When one impact of a neutral 75 eV Ar atom on fluorinated monoclinic HfO2(-111), with 18.3 F per nm² (incident along the normal, aimed at a point 0.1 Å from the highest Hf atom, on a line that passes 0.54 Å from F 1.8 Å above the top and 0.10 Å from Hf at the top, slab at 0 K, depths below the host's highest atom, negative above it) is calculated with r2SCAN molecular dynamics (remark: one trajectory, not a mean), the gain in potential energy (at 0.7 fs) is 0.00 eV, the gain in potential energy (at 4.1 fs) is 0.14 eV, the gain in potential energy (at 7.5 fs) is 1.99 eV, the gain in potential energy (at 11.1 fs) is 12.95 eV, the gain in potential energy (at 13.5 fs) is 22.40 eV and the gain in potential energy (at 15.3 fs) is 22.92 eV. When Al(CH₃)₂Cl* scission to Al(CH₃)₂* + Cl* on Al-terminated RuAl (100) precovered by 2.5 C5H4Et (EtCp) nm⁻² (in-plane cell area 1.61 nm²) is calculated with r2SCAN+rVV10//rev-vdW-DF2 (remark: the same calculation in rev-vdW-DF2 missed its lab check on clean surfaces' barriers; the saddle has no imaginary mode on a rigid slab; the layer rearranges into a higher form than its reference, and a lower one may exist; the search may have missed a lower arrangement of the layer), the activation barrier from the adsorbed reactant is 0.75 eV. We ran PBE0-D3(BJ)//ωB97X-D3(BJ) on the product complex of the gas-phase abstraction Cu(Me-amd) + O → Cu(CH3NC(CH3)NCH2) + OH (triplet; Me-amd: N,N'-dimethylacetamidinate) (remark: not checked against measurements) and found that its enthalpy at 298 K relative to the separated reactants is -372.0 kJ/mol. When the reaction Ni(acac)2(g) + 1/2 Si2H6(g) → NiSi(s) + 2 Hacac(g) + 1/2 H2(g) (Hacac: acetylacetone (enol), acac: acetylacetonate) is calculated with ωB97M-V with measured sublimation enthalpies and rev-vdW-DF2's formation energy of the solid (remark: this method missed its lab check), the reaction enthalpy at 298 K is -1.89 eV. We ran rev-vdW-DF2 on AlH(CH₃)₂* → Al(CH₃)₂* + H* on Ni-precovered Al/Ni-terminated NiAl(110) (22.4 Ni/nm²) (in-plane cell area 0.94 nm²) and found that its Al-H distance in the transition state (breaking bond) is 2.04 Å, its magnitude of the transition state's imaginary frequency (rigid slab) is 335 cm-1, its net Bader charge on the adsorbate in the transition state is 0.56 e and its zero-point correction to the forward barrier is -0.06 eV. We ran r²SCAN on amorphous indium gallium zinc oxide (In:Ga:Zn = 2:1:1 in atomic ratio) with interstitial oxygen (where the defect of charge 0 is a peroxide species, first O coordinated to Ga at 2.05 Å and In at 2.49 and 2.60 Å, second to In at 2.15 and 2.21 Å) (remark: a learned potential made the glass; not checked against measurements, and a related check on crystals missed; a single hole may be bound too weakly; one site in one model; includes a lasting rearrangement of the glass; a lower form of another sort isn't counted) and found that its effective correlation energy U is -0.95 eV. We ran r2SCAN+rVV10 on a Cl atom (bonded to Mo; Cl-Mo 2.54 Å) of intact adsorbed MoO2Cl2 on AlN(10-10), with one NH2 on each top Al and one H on each top N (coverage 1.08 per nm²) and found that its height above the adsorbate-free surface's top heavy atom is 1.6 Å. We ran ωB97X-D3(BJ) on the reactant complex of the gas-phase protolysis In(OH)2Cl + H2O → In(OH)3 + HCl (singlet) and found that its H-Cl distance (bond that the reaction forms) is 4.42 Å and its H-Cl Mayer bond order (bond that the reaction forms) is 0.00. When a substitutional Zn dopant neighboring Co at an interstitial site (Zn_Si–Coᵢ) in diamond cubic elemental silicon (Fd3̄m, no. 227) (charge-state-specific ground-state geometry) is calculated with DD-r2SCAN (remark: the spin is unsure), the transition level above valence band (0/-1) is 0.37 eV, the pressure coefficient of the transition level's height above the valence band (0/-1) is -4 meV/GPa and the pressure coefficient of the transition level's depth below the conduction band (0/-1) is -13 meV/GPa. When the reaction HBr(g) → Br(surface) + 1/2 H2(g) on initially bare Mo(211), after adsorbing 2.1 Br per nm² (0.97 nm² cell) is calculated with rev-vdW-DF2//r2SCAN+rVV10 (remark: r2SCAN+rVV10 missed its lab check; its electronic state is in doubt; r2SCAN+rVV10's magnetism here may be an artefact), the mean reaction energy (from zero up to this coverage) is -2.61 eV. We ran PBEsol ΔSCF on r2SCAN+rVV10 geometries on an O atom (bonded to H and P; donating an H bond to O) of intact adsorbed BuPO3H2 on F-terminated amorphous SiO₂ (4.1 F nm⁻²) (adsorbed at a surface density of 0.69 × 10¹⁴ per cm²) (remark: its lab check passed, but had no case like this; one small patch, and a learned potential made the glass; the surface is metastable, as it has a lower form) and found that its core-level O 1s binding energy (from the vacuum level of the adsorbate-free surface, calibrated to one measured line) is 539.68 eV and its core-level O 1s binding-energy shift (relative to the substrate's own line) is 0.91 eV. We ran PW6B95-D3(BJ)//ωB97X-D3(BJ) on the gas-phase proton-transfer reaction AlCl₃ + CH₃SH → Al(CH₃S)Cl₂ + HCl and found that its reaction enthalpy at 298 K is 44.5 kJ/mol.